α-PbO2-type TiO2 with 1 Sr substituted for Ti and 1 O vacancy per 12 formula units, lowest-energy configuration found, zero stress
functional: HSE06 on r2SCAN+rVV10 geometries
remark: the same calculation in r2SCAN+rVV10 missed its lab check; the rutile cell is probably only metastable; the rutile cell is partly reconstructed; the rutile cell can't hold a distortion that may lower it; the α-PbO2-type cell is partly reconstructed; these methods wrongly put other TiO2 phases below rutile; the α-PbO2-type cell's phonons weren't tested
energy relative to the rutile phase: -11.7 meV per formula unit